First-principles data

According to PBE, TaWSi4 (C2/m) has a N(E) within ~0.4 eV of EF of 0.250 states/eV per atom.
According to PBEsol, neutral Ta_Nb in Ta2NbC3 (P-3m1) (calculated in a cell of 24 atoms) has a N(E) within ~0.4 eV of EF of 0.316 states/eV per atom.
At the r2SCAN level, HfCo2 (Fd-3m) shows a N(E) within ~0.4 eV of EF of 0.715 states/eV per atom.
According to rSCAN, Ru2CoSn (Fm-3m) has a N(E) within ~0.4 eV of EF of 0.830 states/eV per atom, an electron spin polarization in an energy window around EF of -55.22 % and a largest local spin magnetic moment μ_spin of 2.332 μB.
According to LDA, a neutral Hg vacancy (14-fold site) in Hg (P6/mmm) (27-atom cell) has a N(E) within ~0.4 eV of EF of 0.265 states/eV per atom.
At the LDA level, neutral C_B (next to 2 B and 1 C) in CsB3C5 (Amm2) (calculated in a cell of 36 atoms) (remark: doubtful) shows a N(E) within ~0.4 eV of EF of 0.145 states/eV per atom.
According to SCAN, Sn3Ge2Si4C3 (Cm) has a N(E) within ~0.4 eV of EF of 0.167 states/eV per atom.
According to PBEsol, Rb2BiAsO6 (Fm-3m) has a N(E) within ~0.4 eV of EF of 0.483 states/eV per atom, a GH of 83.59 GPa, a maximum zone-centre phonon frequency ω_max of the modelled cell of 533.2 1/cm, a mixing energy relative to RbBiO3 and RbAsO3 in the Pm-3m structure of -51.40 meV per atom, a transverse sound velocity vt of the polycrystalline aggregate of 3.521 km/s and a Debye temperature from elastic wave velocities of 480.2 K.
According to r2SCAN+rVV10, antifluorite dirhodium phosphide has a N(E) within ~0.4 eV of EF of 0.335 states/eV per atom.
According to PBE, zinc-blende Sn0.5Ge0.5 has a N(E) within ~0.4 eV of EF of 0.063 states/eV per atom.
According to rev-vdW-DF2, TaW3S7Se (P3m1) has a N(E) within ~0.4 eV of EF of 0.189 states/eV per atom.
At the PBEsol level, MoCrSi4 (C2/m) shows a N(E) within ~0.4 eV of EF of 0.158 states/eV per atom.
According to PBEsol, neutral Co_Ni in Fe3Co2Ni (P4/mmm) (calculated in a cell of 24 atoms) has a N(E) within ~0.4 eV of EF of 1.012 states/eV per atom, an electron spin polarization in an energy window around EF of -69.05 %, a total magnetic moment per cell of 50.09 μB and a largest local spin magnetic moment μ_spin of 2.704 μB.
According to AM05, Pb_Ti (next to 2 C and 4 N) in Ti2CN (Pmmn) (dopant: Pb, 12.5%) has a N(E) within ~0.4 eV of EF of 0.361 states/eV per atom.
According to r2SCAN, a 2D form of tantalum disulfide (remark: doubtful) has a N(E) within ~0.4 eV of EF of 0.601 states/eV per atom.
According to PBE, Si_As (site 3 of 3) in Ga6PNAs3Sb (P1) (substitution level 1/12) has a N(E) within ~0.4 eV of EF of 0.102 states/eV per atom.
According to PBE, BaFe2Se3 (Cmcm) has a N(E) within ~0.4 eV of EF of 0.670 states/eV per atom.
At the rSCAN level, ordered W0.5Mo0.5Si2 (Cmme) shows a N(E) within ~0.4 eV of EF of 0.095 states/eV per atom.
According to r2SCAN, Lu3ScOs8 (P3m1) has a N(E) within ~0.4 eV of EF of 0.851 states/eV per atom and a mixing energy relative to LuOs2 and ScOs2 in the P63/mmc structure of 1.863 meV per atom.
At the LDA level, ε-AuSn2 shows a N(E) within ~0.4 eV of EF of 0.398 states/eV per atom.
At the LDA level, Si2CGe (P3m1) shows a N(E) within ~0.4 eV of EF of 0.205 states/eV per atom.
According to rVV10, ordered Ta0.75Nb0.25S2 (P-3m1) has a N(E) within ~0.4 eV of EF of 0.506 states/eV per atom.
At the WC level, AlVRe2 (F-43m) shows a N(E) within ~0.4 eV of EF of 0.899 states/eV per atom.
At the PBEsol level, neutral Cu_Al in Cu3Al (P4/mmm) (calculated in a cell of 32 atoms) shows a N(E) within ~0.4 eV of EF of 0.290 states/eV per atom.
According to LDA, Al substituting for Si in NiSi (Pmmn) (1 in 16) has a N(E) within ~0.4 eV of EF of 0.258 states/eV per atom.
According to r2SCAN+D3(BJ), BaAl2 (Fd-3m) has a N(E) within ~0.4 eV of EF of 0.465 states/eV per atom.
According to optB88-vdW, Br substituting for Te (site 2 of 3) in Pt4Te7S (P3) (1 in 21) has a N(E) within ~0.4 eV of EF of 0.390 states/eV per atom.
According to PBE+D3(BJ), cubic lutetium dihydride has a N(E) within ~0.4 eV of EF of 0.194 states/eV per atom.
According to r2SCAN, Pt2HgTe3 (P-3m1) has a N(E) within ~0.4 eV of EF of 0.226 states/eV per atom.
According to PBEsol, P substituting for C in Ti3Hf2C2N3 (I4/mmm) (25% P) has a N(E) within ~0.4 eV of EF of 0.390 states/eV per atom.
At the revPBE+D3(BJ) level, NaHg (Cmcm) shows a N(E) within ~0.4 eV of EF of 0.403 states/eV per atom.
According to PBE, tantalum phosphide (P-6m2) (biaxially strained by -1.2% in the (0001) plane) has a N(E) within ~0.4 eV of EF of 0.172 states/eV per atom.